First-principles data

r2SCAN predicts that H6 Nb2 Zr1 [Immm] has a formation enthalpy of -0.38 eV atom⁻¹.

r2SCAN gives Al2 Ga4 O9(0001) surface [P3̄c1] an ionization potential (IP) of 6.82 eV.

HSE06 gives CuZn2AlSe4 [I-42m] a calculated minimum direct band gap of 2.24 eV.

r2SCAN predicts that Fe6 Ga6 Hf1 [Immm] has a B_0 of 139 GPa.

r2SCAN gives Au1 F6 Ni1 [P1̄] (remark: without scattering by spins) a r2SCAN phonon thermal conductivity in the a direction at 300 K from Boltzmann transport theory of 5.52 W m-1 K-1, a b-axis lattice thermal conductivity at 300 K from the Boltzmann transport equation with r2SCAN of 5.49 W m-1 K-1, a c-axis lattice thermal conductivity at 300 K from the Boltzmann transport equation with r2SCAN of 7.32 W m-1 K-1, a directionally averaged lattice thermal conductivity κ_l at 300 K for a monoisotopic composition (Peierls–Boltzmann equation, r2SCAN) of 5.98 W m-1 K-1 and a κ_L along the highest-κ direction at 300 K (r2SCAN, BTE) of 7.33 W m-1 K-1.

r²SCAN+U gives molybdenum(III) oxide [R3̄c] a shear modulus of 59 GPa and a Young's modulus E of 161 GPa.

r2SCAN predicts that SrCaTl [Pnma] has a shear modulus of 12 GPa and a Young's modulus E of 31 GPa.

Boltzmann equation in r²SCAN+U, with V's mass set to 24.3 predicts that Mg4VO5 [C2/m] (temperature: 300, mass of: V, mass: 24.3) (remark: without scattering by spins) has a directionally averaged κ_L at 300 K from the r2SCAN+U phonon BTE with one element's mass altered of 34.46 W m-1 K-1, a maximum directional κ_lat at T = 300 K from the phonon BTE with r²SCAN+U force constants and an artificial mass for one element of 39.78 W m-1 K-1, a r2SCAN+U BTE phonon thermal conductivity κ_ph in the direction of poorest heat conduction at 300 K, with one element's atomic mass changed of 28.48 W m-1 K-1, a ratio of κ_ph in the most conductive direction to that in the least conductive at 300 K with one element assigned a different mass (BTE, r2SCAN with Hubbard U) of 1.40, an isotopically pure κ_lat at 300 K (orientational average, phonon BTE, r²SCAN+U, mass substitution on one element) of 37.57 W m-1 K-1 and an a-axis lattice thermal conductivity at 300 K (BTE, r2SCAN+U, atomic mass of one element modified) of 34.25 W m-1 K-1.